Formula; Case; Functional; q_Bader of the reacting W atom at the transition state [e]; q_Bader of the reacting C atom at the transition state [e]; q_Bader of the reacting H atom at the transition state [e]
clean (110) facet of W; "reaction HfCpCl3 → C5H4Cl3Hf* + H* (by C-H scission; HfCpCl3 = trichloro(cyclopentadienyl)hafnium) at a full inhibitor layer of aniline (bound by aniline → C6H6N* + ½ H2; 2.0 per nm²), 1.48 nm² supercell"; r2SCAN+rVV10; 0.24; -0.46; -0.10